Computed values

- low-density a-InGaZnO4 model with ρ = 5.53 g·cm⁻³, O atom (neighbours Zn at 1.87 Å (which has 3 O), Zn at 1.90 Å (4 O), In at 2.07 Å (4 O)), pristine structure from quench run 8, 1 eV line broadening, absolute energy scale set by the measured peak of ZnO: LAK with a full core hole on r2SCAN geometries (remark: not checked against measurements; a learned potential made the glass) O K-edge absorption cross section at the 1st of 4 peaks 0.90 Mb, σ_peak (O K-edge, 2nd of 4 peaks) 0.75 Mb, absolute height of the 3rd of 4 oxygen K-edge absorption peaks 0.48 Mb, O K-edge NEXAFS peak height (absolute cross section, 4th of 4 peaks) 0.50 Mb
- bare Ta(110), ordered monolayer of the carboxylic acid C12H22O2 (R-COOH → RCOO* + ½ H2, R = undec-10-enyl), 4.35 molecules per nm², 1 per cell: rev-vdW-DF2 (remark: not checked against measurements; a carboxylate has bent over, and binds through its carbon too) average reaction energy per adsorbate (uncoated surface and gas as reference, negative = favourable) -4.12 eV, monolayer formation energy per unit area from the uncoated surface and the gas (negative if favourable) -17.9 eV/nm²
- dissociation of MoO2* into MoO* and O* on the Si-terminated Mo3Si(110) surface precovered with 14.8 Si atoms/nm², surface cell area 1.35 nm²: rev-vdW-DF2 (remark: the layer has a lower arrangement that the search missed; the saddle has no imaginary mode on a rigid slab; the surface itself rearranges; a lower path, on which other bonds change too, may exist; the barrier may be too low, as DFT didn't follow the whole path) TS Mo···O distance (bond cleavage) 2.96 angstrom, q_ads(TS), net Bader charge -1.46 e, ZPE correction to E_a,fwd -0.01 eV
- amorphous InZnO_x (In/Zn = 1/3), metal with a share of the trapped electrons at interstitial H (charge -1; with two electrons trapped on metals): HSE06 on r2SCAN geometries (remark: such values missed their lab check, which had only other elements; a learned potential made the glass; most sites may ionize in a larger cell; most sites include a lasting rearrangement of the glass; most sites are probably less stable than at charge +1) mean magnitude of the ¹¹⁵In quadrupolar coupling constant C_Q over the 3 sites coordinated by 5 O 150 MHz
- zincblende gallium(III) arsenide, complex formed by a N dopant on an As site and the H interstitial, charge 0, spin 1/2, about C3v symmetry, nucleus: As with 4 Ga at 2.43 to 2.45 Å, 2.43 Å from the atom with the most spin, mean of 3 alike: DD-PBE0 on HSE06 geometries C_Q(⁷⁵As) 8.86 MHz, spin-up minus spin-down electron count in the atom's Voronoi cell 0.050 electrons
- C6H6 on Rh(100): detailed balance with unit sticking on rev-vdW-DF2 (remark: this method missed its lab check on binding energies) desorption rate constant at 200 °C, log10(k/s⁻¹) -13.9, desorption rate constant at 300 °C, log10(k/s⁻¹) -8.6, desorption rate constant at 400 °C, log10(k/s⁻¹) -4.8
- rhenium (P63/mmc), freestanding 0.72 nm (10-10) film, 6 atomic layers thick, both Re surface layers 0.80 Å above the subsurface layer as cut, current in the [0001] direction at 300 K: RPBE on rescaled r2SCAN geometries (remark: not checked against measurements) conductance per unit width in the ballistic limit 9.97 G₀/nm, ballistic Landauer conductance per cross-sectional area G/A 1.07 ×10¹⁵ S/m², ratio of ballistic conductance per cross-sectional area to that of the bulk 0.717, CRTA conductivity divided by the bulk value at identical τ 0.402
- tetragonal SrTiO3 (I4/mcm), Co on Ti's site, charge -1, spin 2, about C1 symmetry, nucleus: Co with 6 O at 1.85 to 2.03 Å, part of the defect and with the most spin: r2SCAN on HSE06 geometries (remark: the ground state is unsure; some of the distortion may be the host's own) spin-up minus spin-down electron count in the atom's Voronoi cell 3.048 electrons
- reaction Ru(PF3)* → Ru* + PF3* on Ru(0001) precovered with 5.9 CO per nm², surface cell area 1.02 nm²: RPBE//rev-vdW-DF2 (remark: a bond is so stretched that an adsorbate may be little more than its pieces; a ligand is bound by another atom than usual) activation energy (E_a) relative to the adsorbed reactant state 0.21 eV
- Si0.5Ge0.5(100), with OH on each dimer's Si and H on its Ge, on alternate sides of the row, etch step (*Ge)2(*GeH)Si(OH) + HCl(g) → (*Ge)2SiCl(OH) + *GeH2 (HCl breaking the Si-Ge dimer bond), at the Si that starts bonded to O at 1.66, Ge at 2.39, Ge at 2.39 and Ge at 2.46 Å, whose 2.46 Å bond breaks, 1.22 nm² cell: r2SCAN+rVV10 (remark: one random arrangement of the alloy) zero-point energy term in the adsorption energy of the pre-reaction complex 0.07 eV, zero-point vibrational energy (ZPVE) contribution to the reaction energy from isolated reactants to product 0.07 eV
- free-standing α-PbO2-type (Pbcn) TiO2(110) slab with 4 cation layers, indexed in a 4.5 × 5.5 × 4.9 Å basis, double-sided H2O adsorption, 3 per side per 35 Å² cell: PBEsol on r2SCAN+rVV10 geometries (remark: not checked against measurements; these methods wrongly put other TiO2 phases below rutile) formation energy from bulk rutile (P42/mnm) and free H2O molecules at 0 K -146.0 meV per cation, relative energy of the corresponding bulk phase (bulk rutile, P42/mnm, taken as zero) -23.0 meV per cation
- amorphous-phase CaMgSi2O6, reaction Si-O + HF → Si-F + H-O of one molecule with one Si-O bond, for cleavage of one typical Si–O bond of length 1.67 Å, Si center bound to 4 O, departing O bound to 2 Si and 1 Ca, angles at O of 88° and 111° to the bond: r2SCAN+rVV10 (remark: not checked against measurements; a learned potential made the glass; other bonds change too; the search is unsure in glasses with a metal) E(pre-reaction complex) − E(empty glass) − E(free molecule) -0.77 eV
- pristine RuAl(110), ordered monolayer of the sulfonic acid C8H18O3S (R-SO3H → RSO3* + ½ H2, R = octyl), 3.99 molecules/nm², 1 per cell: BEEF-vdW on rev-vdW-DF2 geometries (remark: this kind of calculation missed its lab check; r2SCAN+rVV10's magnetism here may be an artefact; such changes were mostly too negative) ΔWF upon coating -0.49 eV
- monoclinic hafnium dioxide (P21/c), complex formed by a Sr dopant on a Hf site and a Ti dopant on a Hf site, charge -1, spin 1/2, about C1 symmetry, nucleus: Sr with 7 O at 2.27 to 2.55 Å, part of the defect, 4.45 Å from the atom with the most spin: r2SCAN on HSE06 geometries (remark: this charge is never the stable one) spin-up minus spin-down electron count in the atom's Voronoi cell 0.008 electrons
- α-aluminium oxide, complex formed by a Hf dopant on an Al site and an O-site vacancy, charge -2, spin 1/2, about C1 symmetry, nucleus: Hf with 5 O at 2.10 to 2.33 Å, part of the defect and with the most spin: r2SCAN on HSE06 geometries (remark: hardly checked against measurements for such a metal; the orbital term is left out, and may be large; the isotropic part lacks core polarization) A_iso(¹⁷⁷Hf) 6.29 MHz, ¹⁷⁷Hf dipolar HFC A_dip (A∥ = A_iso + 2A_dip) -11.5 MHz
- the reaction CHCH2NH2* → CCH2NH2* + H* on Co/Si-terminated CoSi2(110): RPBE//rev-vdW-DF2 (remark: not checked against measurements) reaction energy relative to isolated adsorbed species, without coadsorbate interactions 0.73 eV
- amorphous-phase Hf2Si2O5N2, reaction Si-O + H2 → Si-H + H-O of one molecule with one Si-O bond, at one 1.63 Å bond picked for a low product, with the attacked Si bonded to 1 O and 3 N, and the leaving O to 1 Si and 2 Hf at angles of 123° and 126° to the bond, at the transition state: r2SCAN+rVV10 (remark: a learned potential made the glass; the highest of 2 saddles; a higher saddle may lie on the way) imaginary frequency ν‡ with the rest of the glass network frozen 401 cm^-1, interatomic distance from the attacked Si center to the leaving-group O 2.69 angstrom, r(Si_attacked–H_mol) for the molecule's attacking atom 1.48 angstrom, d(H_attacking–H_transferred) 2.05 angstrom, d(O_leaving–H_transferred) 0.96 angstrom
- wurtzite AlN (P63mc), Ca on Al's site next to S on N's site, charge +1, spin 1/2, about Cs symmetry, nucleus: Al with 4 N at 1.86 to 1.90 Å, 1.9 Å from the atom with the most spin, mean of 2 alike: HSE06 spin-up minus spin-down electron count in the atom's Voronoi cell -0.005 electrons, site-projected net spin of s character (PAW sphere) -0.003 electrons, p contribution to the site's PAW-sphere spin magnetisation -0.006 electrons, d contribution to the site's PAW-sphere spin magnetisation 0.003 electrons
- beta-gallia (C2/m), complex formed by a Ca dopant on a Ga site and a Ti dopant on a Ga site, charge +1, spin 1/2, on the Ga site with 6 O at a mean 2.00 Å and the Ga site with 6 O at a mean 2.00 Å, about C1 symmetry, nucleus: O with 2 Ga at 1.91 to 2.07 Å and 1 Ca at 2.30 Å, with the most spin: HSE06 p contribution to the site's PAW-sphere spin magnetisation 0.676 electrons
- iridium (Fm-3m), cleavage along a (111) plane doped with Ag at Ir sites, Ag areal density 3.91 nm⁻², i.e. 1 per 4 in-plane primitive cells, uncharged cell, interlayer spacing 2.22 Å at the cut: RPBE on rescaled r2SCAN geometries (remark: not checked against measurements) W_sep(with Ag) − W_sep(pure) per Ag atom for rigid cleavage -0.81 eV, maximum traction under rigid separation (estimated at the r2SCAN peak-traction opening) 32.1 GPa, estimated change in peak cohesive stress (σ_max − σ_max,pure)/σ_max,pure at the r2SCAN peak-traction opening -14.0 %
- c-indium sesquioxide, complex formed by a W dopant on an In site and an O interstitial, charge +1, C1 symmetry, local vibrational mode: the 3rd highest of 5, mostly of atoms other than the defect's O: r²SCAN (remark: its lab check passed, but had no case like this) harmonic vibrational wavenumber 687 cm^-1, harmonic vibrational frequency with ¹⁸O substituted for ¹⁶O at the defect O atom 685 cm^-1
- cubic BAs (F-43m), C on As's site next to a vacancy of B, in its lowest form at each charge: HSE06 (remark: the spin is unsure; not checked against measurements) thermodynamic transition level ε(-1/-2) relative to the valence band maximum at a hydrostatic volumetric strain of -1.5% 1.106 eV, thermodynamic transition level ε(-1/-2) relative to the valence band maximum at a hydrostatic volumetric strain of +1.5% 1.118 eV, defect level (-1/-2) above E_v with -2% biaxial strain in the (001) plane, in the energetically preferred orientation 0.875 eV, defect level (-1/-2) above E_v with +2% biaxial strain in the (001) plane, in the energetically preferred orientation 0.856 eV, CTL (-1/-2) from the valence band edge at -1% strain, [110] uniaxial loading, most favourable orientation 0.989 eV, CTL (-1/-2) from the valence band edge at +1% strain, [110] uniaxial loading, most favourable orientation 1.067 eV
- Al0.67Sc0.33N:Y (16.7 cat%), layered hexagonal structure with the layers fixed flat, Al24Sc16Y8N48 SQS supercell, one configuration, coherent with wurtzite (0001) at +2% biaxial strain: HSE06 on r2SCAN+rVV10 geometries (remark: not checked against measurements) highest occupied eigenvalue with the wurtzite film's set to zero (anion alignment) 0.82 eV, lowest unoccupied eigenvalue with the wurtzite film's set to zero (anion alignment) -0.51 eV
- the gas-phase protolysis TiH3Br + H2 → TiH4 + HBr: ωB97M-V//ωB97X-D3(BJ) (remark: this method missed its lab check on transition metals' reaction enthalpies) ΔH of reaction at 298 K 193.2 kJ mol⁻¹, Gibbs free energy of reaction at 100 °C and 1 bar 190.0 kJ mol⁻¹, Gibbs free energy of reaction at 200 °C and 1 bar 189.5 kJ mol⁻¹, Gibbs free energy of reaction at 300 °C and 1 bar 189.1 kJ mol⁻¹, Gibbs free energy of reaction at 400 °C and 1 bar 188.8 kJ mol⁻¹